Calculated properties

With r2SCAN meta-GGA, we obtain for Ta6W5Ir [Immm, No. 71] an electronic density of states N(EF) with SO coupling of 0.42 per eV per atom and a spin-orbit-corrected cohesive energy E_coh of 7.70 eV per atom.
With r2SCAN meta-GGA, we obtain for CrPd5Bi [P4/mmm, No. 123] an electronic density of states N(EF) with SO coupling of 0.74 per eV per atom.
With r2SCAN+rVV10, we obtain for Y2InTe4 [C2/m, No. 12] an electronic density of states N(EF) with SO coupling of 0.33 per eV per atom.
Calculations on RhPtCu2 [R-3m] with r2SCAN meta-GGA yield an electronic density of states N(EF) with SO coupling of 0.89 per eV per atom and a spin-orbit-corrected cohesive energy E_coh of 4.60 eV per atom.
With r2SCAN meta-GGA, we obtain for Pt2PdAl [P4/mbm, No. 127] an electronic density of states N(EF) with SO coupling of 0.76 per eV per atom.
With r2SCAN meta-GGA, we obtain for ScZr14Ta [Amm2] an electronic density of states N(EF) with SO coupling of 1.16 per eV per atom and a spin-orbit-corrected cohesive energy E_coh of 5.53 eV per atom.
With r2SCAN+rVV10, we obtain for NaAuScTe3 [Cmcm] an electronic density of states N(EF) with SO coupling of 0.34 per eV per atom.
Calculations on Cr3Ir5 [I4/mmm, No. 139] with r2SCAN meta-GGA yield an electronic density of states N(EF) with SO coupling of 0.71 per eV per atom and a spin-orbit-corrected cohesive energy E_coh of 5.55 eV per atom.
With r2SCAN meta-GGA, we obtain for Ti5W [P-62m] an electronic density of states N(EF) with SO coupling of 1.38 per eV per atom and a spin-orbit-corrected cohesive energy E_coh of 5.01 eV per atom.
Calculations on AuZn6Ga2 [Immm] with r2SCAN meta-GGA yield an electronic density of states N(EF) with SO coupling of 0.30 per eV per atom.
With r2SCAN meta-GGA, we obtain for Sr3Rh3Sn [Cmcm, No. 63] an electronic density of states N(EF) with SO coupling of 0.56 per eV per atom.
Calculations on LaIr2GaSn [P4/nmm] with r2SCAN meta-GGA yield an electronic density of states N(EF) with SO coupling of 0.66 per eV per atom.
Calculations on Ra4AsBr4 [C2/m, No. 12] with r2SCAN+rVV10 yield an electronic density of states N(EF) with SO coupling of 0.42 per eV per atom.
With r2SCAN meta-GGA, we obtain for La2Pt4ZnGa3 [P-4m2, No. 115] an electronic density of states N(EF) with SO coupling of 0.72 per eV per atom.
With r2SCAN meta-GGA, we obtain for TiTaCo [Fmmm] an electronic density of states N(EF) with SO coupling of 0.87 per eV per atom and a spin-orbit-corrected cohesive energy E_coh of 5.77 eV per atom.
With r2SCAN meta-GGA, we obtain for MnPd3Sn [C2/c, No. 15] an electronic density of states N(EF) with SO coupling of 0.35 per eV per atom.